DFT results

| Compound | Space group | Method | Result |
|---|---|---|---|
| monoclinic IrAsP | P2_1/c | r2SCAN | conduction-band effective mass 0.89 m_0 |
| tetragonal intermetallic TiNi5Zn4 | P4/mmm | r2SCAN | logarithmic volume derivative of the magnetic moment 0.99; inverse volume compressibility 169 GPa |
| monoclinic tantalum vanadium selenide Ta2VSe4 | C2/m | r2SCAN | electronic density of states N(E_F) with SO coupling 0.38 per eV per atom |
| orthorhombic cesium lithium thorium telluride CsLiThTe3 | Cmcm | r2SCAN+rVV10 | average Bader volume of Cs 39.7 Å^3; average Bader volume of Li 3.9 Å^3; average Bader volume of Th 24.1 Å^3; average Bader volume of Te 51.9 Å^3 |
| rhombohedral intermetallic BaLa2Pd9 | R-3m | r2SCAN | smallest palladium–palladium separation d_min 2.72 angstrom; nearest-neighbour La–Pd distance 3.08 angstrom; nearest-neighbour Ba–Pd distance 3.17 angstrom |
| rhombohedral TlInBrCl | R3m | HSE06 | computed lowest direct bandgap 2.33 eV; computed band gap including spin-orbit coupling 2.06 eV; computed SOC-corrected minimum direct gap 2.22 eV |
| BaP4O11 | P21/c | HSE06 | computed lowest direct bandgap 7.15 eV; computed band gap including spin-orbit coupling 7.15 eV |
| monoclinic sodium zinc palladium oxide Na3Zn2PdO6 | C2/m | r2SCAN | formation energy per atom -1.4 eV atom⁻¹ |